Computed values

With rev-vdW-DF2//r2SCAN+rVV10, we obtain for the etch step *TiF2 + HF(g) → *TiF2-F + H (on 1 O) (HF splitting its H-F bond; once the site has reacted with 2 HF) on bare anatase TiO2(101) surface (1.16 nm² surface cell) (remark: not checked against measurements; other bonds change too) a ΔE_rxn for the same dissociation from isolated reactants to the lowest-energy product located (not necessarily the bonding shown in the equation) of -1.07 eV.

Calculations on the etch step HF(g) → F (on 1 Ga) + H (on 1 O) (HF splitting its H-F bond, starting over Ga and O) on amorphous InGaZnO4 with 6.9 OH per nm² (1.16 nm² cell) with rev-vdW-DF2//r2SCAN+rVV10 (remark: not checked against measurements; one patch of a glass that a learned potential made; other bonds change too; the surface is metastable, as it has a lower form) yield a ΔE_rxn for the same dissociation from isolated reactants to the lowest-energy product located (not necessarily the bonding shown in the equation) of -1.50 eV.